PdGeSe4 [P2/m] / r2SCAN+rVV10 / density of states within about 0.2 eV of the Fermi energy: 0.126 states/eV per atom
CuCoSr2 [R3m] / HSE06 / density of states within about 0.2 eV of the Fermi energy: 0.584 states/eV per atom / spin polarization near the Fermi level: -38.90 % / max. atomic spin moment ms: 2.214 Bohr magnetons
Sn3Si6C [Imm2] / LDA / density of states within about 0.2 eV of the Fermi energy: 0.129 states/eV per atom
NiBaSi2 [R3m] / WC / density of states within about 0.2 eV of the Fermi energy: 0.424 states/eV per atom / average electron speed at the Fermi level: 4.310 10⁵ m/s
Ti3Ta4 [P6/mmm] / MS1 / density of states within about 0.2 eV of the Fermi energy: 1.551 states/eV per atom
CaZnAuAl [Cmc21] / r2SCAN / density of states within about 0.2 eV of the Fermi energy: 0.374 states/eV per atom
CuPdScGe2 [I-4m2], -2.4% biaxial strain in the (001) plane / r2SCAN / density of states within about 0.2 eV of the Fermi energy: 0.350 states/eV per atom / E_strained − E_unstrained: 9.620 meV/atom / mean in-plane normal stress in the tension-positive convention: -4.082 GPa
V2SSe2Te [P3m1] / TM / density of states within about 0.2 eV of the Fermi energy: 0.654 states/eV per atom / spin polarization near the Fermi level: 65.97 % / max. atomic spin moment ms: 1.228 Bohr magnetons
Si4GeSn3 [P2] / PBEsol / density of states within about 0.2 eV of the Fermi energy: 0.040 states/eV per atom / Voigt–Reuss–Hill shear modulus: 38.30 GPa / Hill Young's modulus EH: 96.01 GPa / Poisson's ratio (Hill): 0.253 / HV (empirical estimate): 5.783 GPa / polycrystalline P-wave velocity: 5.111 km s⁻¹
SrAgGa3 [I4mm] / WC / density of states within about 0.2 eV of the Fermi energy: 0.345 states/eV per atom
CuNiIrBa [R3m] / BLYP / density of states within about 0.2 eV of the Fermi energy: 0.751 states/eV per atom / average electron speed at the Fermi level: 2.304 10⁵ m/s
Sc2SbSe [P4/mmm], on the lattice of Sc2AsSe / TM / density of states within about 0.2 eV of the Fermi energy: 0.381 states/eV per atom / average electron speed at the Fermi level: 6.329 10⁵ m/s
ZnCuAs [P63mc], +1.6% biaxial strain in the (11-20) plane / PBEsol / density of states within about 0.2 eV of the Fermi energy: 0.112 states/eV per atom / E_strained − E_unstrained: 2.734 meV/atom / mean in-plane normal stress in the tension-positive convention: 1.576 GPa
ScCu4Al [F-43m] / LDA / density of states within about 0.2 eV of the Fermi energy: 0.176 states/eV per atom
FePtF6 [R-3] / r2SCAN+rVV10 / density of states within about 0.2 eV of the Fermi energy: 0.298 states/eV per atom / spin polarization near the Fermi level: -100 % / max. atomic spin moment ms: 3.934 Bohr magnetons
Ba2N2Br [C2/c], -0.8% uniaxial strain along [100] / HSE06 / density of states within about 0.2 eV of the Fermi energy: 0.158 states/eV per atom / E_strained − E_unstrained: 0.235 meV/atom / uniaxial stress σ (positive in tension): -0.373 GPa
W3Hg [Pm-3n], on the lattice of Ta3Hg / r2SCAN / density of states within about 0.2 eV of the Fermi energy: 0.383 states/eV per atom
MnTiBa2Se6 [P-3m1], +1.5% biaxial strain in the (0001) plane / PBEsol (remark: not the ground state) / density of states within about 0.2 eV of the Fermi energy: 0.332 states/eV per atom / spin polarization near the Fermi level: -6.19 % / max. atomic spin moment ms: 2.690 Bohr magnetons / E_strained − E_unstrained: 2.984 meV/atom / mean in-plane normal stress in the tension-positive convention: 1.278 GPa
black P, +4.5% shear strain between [100] and [001] / LDA / density of states within about 0.2 eV of the Fermi energy: 0.059 states/eV per atom / E_strained − E_unstrained: 9.071 meV/atom / shearing stress: 3.607 GPa
Nb2MoN3 [Cm] / HSE06 / density of states within about 0.2 eV of the Fermi energy: 0.294 states/eV per atom
NbZnF6 [P312], at 20 GPa / WC / density of states within about 0.2 eV of the Fermi energy: 1.093 states/eV per atom
Zn2Pd2La4BC [I4/mmm] / PBEsol / density of states within about 0.2 eV of the Fermi energy: 0.667 states/eV per atom
RuPtO4 [Cmmm] / HSE06 (remark: doubtful: the run may have ended in a false, metastable or unconverged electronic or spin state) / density of states within about 0.2 eV of the Fermi energy: 0.209 states/eV per atom
RhCuAl2 [P4/mmm] / GAM / density of states within about 0.2 eV of the Fermi energy: 0.338 states/eV per atom / average electron speed at the Fermi level: 6.408 10⁵ m/s